First-principles data

At the r²SCAN level, Cu₂AgPS₄ [I-42m, No. 121] shows a ΔE_f of -0.4 eV per atom.